Heusler HfNi2Al in Fm-3m, (110) slab, 4.3 Å film; HSE06 hybrid DFT; calculated band gap: 0.00 eV [expt.: bulk HfNi2Al (Heusler, Fm-3m): band gap 0 eV (a metal, no gap)]
Tl2CdSe2 in Pbam; HSE06 hybrid DFT; calculated band gap: 1.31 eV
PtAg5 in P-62m, (10-10) slab, 8.5 Å film; DFT (PBEsol); calculated band gap: 0.00 eV
La4Ir2Rh in C2/m, (001) slab, 12.6 Å film; v2-sregTM; calculated band gap: 0.00 eV
Ta3Ru4Al in P4/mmm, (110) surface, 6.5 Å film; DFT (PBEsol); calculated band gap: 0.00 eV
NaAg2TlSe2 in P-3m1, (11-20) surface, 4.5 Å film; HISS+SOC; calculated band gap: 2.01 eV
Ga4S4TeSe in Imm2; DFT (PBEsol); calculated band gap: 1.99 eV
MgCd3Te4 in Pm-3m; HISS; calculated band gap: 0.00 eV
Zr4RuOs3Fe4Sn4 in P-43m; r2SCAN+rVV10; calculated band gap: 0.16 eV
NbNi8, (100) slab, about 11 Å thick ({110} on the underlying cubic axes), with Co for the outermost Ni; HSE06 hybrid DFT; calculated band gap: 0.00 eV
In (indium) in P4132, (001) slab, 8.1 Å film; WC; calculated band gap: 0.00 eV [expt.: bulk In (phase not stated): band gap 0 eV (a metal, no gap)]
RuAl3 in P42/mnm, (100) slab, 9.7 Å film; HSE06 hybrid DFT; calculated band gap: 0.00 eV
Bi2S2Se in Immm, (010) slab, 13.8 Å film; HISS; calculated band gap: 1.73 eV
Sr2Ni2As2N in C2/m, (010) surface, 4.0 Å film; r2SCAN+rVV10; calculated band gap: 0.00 eV
TaRh3 in R-3m, (0001) slab, 17.7 Å film; HSE06 hybrid DFT; calculated band gap: 0.00 eV
Sc8P2TeSeS4 in C2/m; SOGGA; calculated band gap: 0.00 eV
Sr2CaBN3 in P4/mmm, (110) surface, 10.4 Å film; HISS; calculated band gap: 1.93 eV
Nb3WMo8 in Immm; HSE06 hybrid DFT; calculated band gap: 0.00 eV
BeHgS2 in I-42d, (110) slab, 3.8 Å film; r2SCAN meta-GGA; calculated band gap: 2.82 eV
Cs2AgAuBr6 in I4/mmm; r2SCAN meta-GGA; calculated band gap: 0.61 eV
La2Rh2In in P4/mbm; HSE12; calculated band gap: 0.00 eV
MgAgInSe3 in Cm; HSE12s; calculated band gap: 1.32 eV
NbMoAl6 in C2/m, (010) slab, 5.8 Å film; r2SCAN meta-GGA; calculated band gap: 0.00 eV
TaNiSi in Pnma; r2SCAN+SOC; calculated band gap: 0.00 eV
SrZrPd2 in P4/mmm, (110) slab, 4.8 Å film; PBEsol+DMFT; calculated band gap: 0.00 eV
Ca4AuAgN2 in Amm2, (010) slab, 7.0 Å film; HSE06 hybrid DFT; calculated band gap: 0.22 eV
Nb3Ni2 in I4/mmm, (110) slab, 6.8 Å film; HSE06 hybrid DFT; calculated band gap: 0.00 eV
CaLa in P4/nmm, (110) slab, 10.5 Å film; r2SCAN meta-GGA; calculated band gap: 0.00 eV
VNiGe in P21/m; HSEsol+SOC; calculated band gap: 0.00 eV
NbCo2Al3 in P4/mmm; HSE06 hybrid DFT; calculated band gap: 0.00 eV
Y5CuTe4 in I4/m, (110) slab, 13.4 Å film; HSE06 hybrid DFT; calculated band gap: 0.00 eV
Nb4Ir4Ga2BiSb in I-4; PBE0; calculated band gap: 1.70 eV